DFT results

CrPt2 in Fmmm, neutral B interstitial, 36-atom cell; r2SCAN+rVV10; density of states within about 0.4 eV of the Fermi level: 0.666 states/eV per atom; net spin moment of the cell: 0.099 μB; largest spin moment on one atom: 2.939 μB
La-Au-Ag compound LaAu₁₀Ag₂ in P1̄, neutral Ag vacancy defect (Vac_Ag) (site 2 of 2), cell size N_atoms = 26; vdW-DF2; density of states within about 0.4 eV of the Fermi level: 0.295 states/eV per atom
V₆SiC₃ in P2₁/m; DFT-LDA; density of states within about 0.4 eV of the Fermi level: 0.639 states/eV per atom
MnFe₄B₂P in Fmmm; GGA-PBEsol; density of states within about 0.4 eV of the Fermi level: 0.870 states/eV per atom; spin polarisation near the Fermi level: -21.70 %; largest spin moment on one atom: 1.927 μB
tantalum chromium aluminum carbide Ta₆CrAlC₄ in P6̄m2, neutral Ta vacancy defect (Vac_Ta) (site 1 of 3), cell size N_atoms = 48; HSE; density of states within about 0.4 eV of the Fermi level: 0.211 states/eV per atom
ZrSnPtSe₃Te₃ in Cm; GAM; density of states within about 0.4 eV of the Fermi level: 0.297 states/eV per atom
W-Ir-Rh compound WIr₂Rh in Amm2, Ir-site Ag (Ag_Ir) (site 2 of 3), on 1 of 16 sublattice sites; GGA-PBEsol; density of states within about 0.4 eV of the Fermi level: 0.614 states/eV per atom
Zr-Fe-Ni compound Zr₂Fe₃Ni in P6₃/mmc, neutral Fe vacancy defect (Vac_Fe), cell size N_atoms = 36; GGA-PBEsol (remark: doubtful); density of states within about 0.4 eV of the Fermi level: 1.067 states/eV per atom; spin polarisation near the Fermi level: 2.48 %; net spin moment of the cell: 1.567 μB; largest spin moment on one atom: 1.541 μB
Ni-Ga-Al compound Ni₆GaAl₅ in Cmmm, neutral Al vacancy defect (Vac_Al) (site 2 of 3), cell size N_atoms = 36; GGA-PBEsol; density of states within about 0.4 eV of the Fermi level: 0.503 states/eV per atom
Y4AlZn5 in Amm2; GGA-PBEsol; density of states within about 0.4 eV of the Fermi level: 0.833 states/eV per atom; energy of mixing from Y2Al3 and Y2Zn3 in the Cmcm structure: -4.840 meV/atom
Zr-Ag-Al compound ZrAgAl in P6₃/mmc, Al-site Zn (Zn_Al), on 1 of 12 sublattice sites; r2SCAN+SOC; density of states within about 0.4 eV of the Fermi level: 0.682 states/eV per atom
La₂Sc₄Ge₃O₂ in I4/mmm, O-site C (C_O), on 1 of 6 sublattice sites; GGA-PBEsol (remark: doubtful: it relaxed to a cell whose proportions differ from the given one's by over 8%); density of states within about 0.4 eV of the Fermi level: 0.538 states/eV per atom
In₅NAs₄ in Imm2; BEEF-vdW; density of states within about 0.4 eV of the Fermi level: 0.057 states/eV per atom
Sc-Pd-In compound Sc₃Pd₂In₄ in P3; r²SCAN; density of states within about 0.4 eV of the Fermi level: 0.388 states/eV per atom
VRuFePt in Pmmm, Pd substituting for Pt, 1 in 8; r²SCAN (remark: doubtful); density of states within about 0.4 eV of the Fermi level: 0.733 states/eV per atom; spin polarisation near the Fermi level: -45.22 %; net spin moment of the cell: 20.11 μB; largest spin moment on one atom: 3.153 μB
Ta-Au-Cu compound TaAu₂Cu in P4/mmm; r²SCAN; density of states within about 0.4 eV of the Fermi level: 0.513 states/eV per atom
NbW3 in Immm; GGA-PBEsol; density of states within about 0.4 eV of the Fermi level: 0.415 states/eV per atom; shear modulus (Hill average): 130.2 GPa; Young's modulus (Hill average): 339.4 GPa; highest zone-centre vibration of the computed cell: 262.3 cm⁻¹; Poisson's ratio (Hill average): 0.303; longitudinal speed of sound in a polycrystal: 5.257 km/s
hafnium nickel silicide HfNi₆Si₄ in P6̄m2, neutral Ni vacancy defect (Vac_Ni) (11-fold site), cell size N_atoms = 33; GGA-PBEsol (remark: doubtful: the average over energy may be far from the value at the Fermi level itself, and can even change the other way); density of states within about 0.4 eV of the Fermi level: 0.489 states/eV per atom
bcc Na; HSE; density of states within about 0.4 eV of the Fermi level: 0.405 states/eV per atom
platinum telluride PtTe in R3̄m, Te-site Sn (Sn_Te), on 1 of 14 sublattice sites; rMS-RPBEl; density of states within about 0.4 eV of the Fermi level: 0.438 states/eV per atom
full-Heusler HfNi₂Sn, Hf-site Sc (Sc_Hf), on 1 of 8 sublattice sites; MS0; density of states within about 0.4 eV of the Fermi level: 0.510 states/eV per atom
tantalum niobium nitride TaNb₇N₄ in P3m1; OFR2; density of states within about 0.4 eV of the Fermi level: 0.435 states/eV per atom
Cu-In-Bi compound CuIn₂Bi₂ in C2/c; HSE (remark: doubtful); density of states within about 0.4 eV of the Fermi level: 0.327 states/eV per atom
Mn-Pt-Sn compound Mn₃Pt₁₂Sn in P4/mmm, neutral Pt vacancy defect (Vac_Pt) (site 3 of 5), cell size N_atoms = 32; TASK; density of states within about 0.4 eV of the Fermi level: 0.625 states/eV per atom; spin polarisation near the Fermi level: 10.39 %; net spin moment of the cell: 27.8 μB; largest spin moment on one atom: 4.260 μB